Calculated properties

GGA-PBEsol run on amorphous SiO2 with 2.1 OSiMe3 and 2.1 OH per nm², band of the O-H stretch of weakly hydrogen-bonded OH bonded to Si (2 modes per cell), 1.5 nm² cell (remark: such values missed their lab check in r2SCAN+rVV10; one small patch, and a learned potential made the glass) finished: harmonic wavenumber (intensity-weighted mean) = 3556 cm-1
r2SCAN+rVV10 run on Si(100)-(2×1), with one OH and one H on each dimer, and every OH on the same side of the row, band of the umbrella of CH3 bonded to C (mixed with the wag of CH2 bonded to C and N; 3 modes per cell) at the reacting site after the step O-H* + Hf(NEtMe)4 → O-Hf(NEtMe)3* + HNEtMe, 1.2 nm² cell (remark: the product may have lower forms) finished: harmonic wavenumber (intensity-weighted mean) = 1382 cm-1